{"formula": "short-circuited NbN(001)/Hf₀.₅Zr₀.₅O₂(001)/NbN(001) heterostructure with Hf₀.₅Zr₀.₅O₂ in the polar orthorhombic phase (Pca2_1)", "case": "8 cation planes thick, ordered alloy, rock-salt NbN strained to fit the film, abrupt single-domain model, polarization counted from cubic fluorite, at the interface that the polarization points away from", "xc": "r2SCAN+rVV10", "remark": "not checked against measurements; the electrode is strained by up to 6.6%; the film became distorted at an interface; the film reconstructed here", "areal density of contacts from the film's Hf to the electrode's N [per nm²]": 3.8, "shortest length of contacts from the film's Hf to the electrode's N [Å]": 2.53, "mean length of contacts from the film's Hf to the electrode's N [Å]": 2.59, "areal density of contacts from the film's Zr to the electrode's Nb [per nm²]": 11.4, "shortest length of contacts from the film's Zr to the electrode's Nb [Å]": 3.17, "mean length of contacts from the film's Zr to the electrode's Nb [Å]": 3.40}